Simulation summary

LiMoAsO4F2 in P21212 | r²SCAN, static, by perturbation theory | powder-averaged static d 5.80 pm/V | largest static d for like polarisations 7.92 pm/V
Na4Ga3Si3O12Br in P-43n | r²SCAN, static, by perturbation theory | powder-averaged static d 0.68 pm/V | largest static d for like polarisations 0.92 pm/V
CdZnTe2 in I-42d | r²SCAN, static, by perturbation theory | powder-averaged static d 51.96 pm/V | largest static d for like polarisations 70.99 pm/V
Sr2Sn2V4WMoO22 in P1 | r²SCAN, static, by perturbation theory | powder-averaged static d 5.98 pm/V | largest static d for like polarisations 9.75 pm/V